Compound, Space group, Case, Theory, Remark, net magnetic moment μ [μ_B/atom]
Hf3RuNi2Ge3, Amm2, -, PBE, -, 0.00
BaCoO8V3, #166, -, PBE+U, -, 0.46
Ti2Cl3I3, Amm2, -, rev-vdW-DF2, -, 0.03
Fe2Ni8PdPt, #10, (001)-plane biaxial strain: +3%, PBE, -, 0.97
MnFe2Ni9, P-3m1, "+1.5% uniaxial strain along [1-100], other dimensions held", PBEsol, -, 1.19
Fe3MgSe4, #115, antiferromagnetic order between adjacent (110) planes, LDA, -, 0.00
Ag2AlAsCo2, #156, "+4.5% uniaxial deformation along [0001], cell otherwise fixed", optB86b-vdW, doubtful, 0.00
S6SeSn2TaTeV, #156, "+2.4% biaxial strain in (0001), no Poisson relaxation", rVV10, -, 0.10